Compound  Symmetry  System  experiment  Theory  Remark  Result
3R-WS2  R3m  sheet, 2 layers  bulk WS2 (3R, R3m): smallest direct gap 2.06 eV (77 K, A exciton transition energy, exciton binding not added)  optB88-vdW  -  calculated direct gap E$_g$,dir 1.753 eV
rhombohedral AlAs$_2$B  R3m, no. 160  neutral As-on-Al antisite, 28-atom supercell, elemental reference states  -  PET-OMat-S (machine-learned potential)  -  defect formation enthalpy ΔH$_f$ 1.99 eV
tetragonal CoFe$_2$Ni  P4/mmm, no. 123  -  -  PBE  -  net magnetic moment μ 1.83 μ_B/atom
Ge2STe  Cm  (010) surface, 8.0 Å film  -  LDA  -  surface energy γ 0.41 J m⁻²
Zn3S2Se  Imm2  (010) surface, 17.3 Å film  -  PBEsol+D3(BJ)  -  calculated bandgap 1.82 eV
OsSb2  Pnnm  Ta substituting for Os, 1 in 8  -  MACE-MPA-0 (machine-learned potential)  -  ΔE$_{sub}$ 0.14 eV
Cu2SnBi  P-6m2  -  -  PET-OMat-S (machine-learned potential)  -  lowest zone-centre optic mode frequency (negative when imaginary) 80.20 cm^-1
perovskite barium stannate  -  neutral vacant Ba site, 40-atom supercell, elemental reference states  -  PBEsol  -  defect formation enthalpy ΔH$_f$ 8.95 eV
rhombohedral GeSi$_3$  R3m, no. 160  (11$\bar{2}$0) face, 11.6 Å slab, dangling bonds saturated with H  -  PBE  -  ionisation energy 4.55 eV
cubic CoNi  Fd$\bar{3}$m, no. 227  (001) face, slab thickness = 3.5 Å  -  rev-vdW-DF2  -  workfunction 5.02 eV
calcite-type magnesium carbonate  -  neutral vacant C site, 40-atom simulation cell  -  PBE  -  calculated largest eigenvalue gap in the neighborhood of the Fermi level 3.166 eV; calculated energy separation between the highest filled and lowest empty states 0.000 eV
TaW  Cmmm  (100) surface, 9.7 Å film  -  PET-MAD-S 1.6 (machine-learned potential)  -  surface energy γ 3.51 J m⁻²
rhombohedral scandium aluminate  R3c, no. 161  (11$\bar{2}$0) face, slab thickness = 7.7 Å  -  PBE  -  ionisation energy 6.56 eV
trigonal Cd$_2$SSe  P3m1, no. 156  -  -  r²SCAN+D4  doubtful: it includes the strain energy of another functional's geometry  ΔE$_f$ -0.77 eV atom⁻¹
monoclinic O$_6$Si$_2$Sn  C2, no. 5  Bi dopant on a Sn site, 1 in every 4 substituted  -  LDA  doubtful: it includes the strain energy of another functional's geometry  ΔE$_{sub}$ 2.64 eV
tetragonal CTe$_2$Ti$_2$  I4/mmm, no. 139  2D sheet, layer count 3  -  LDA  -  energy of cleavage 0.28 J m⁻²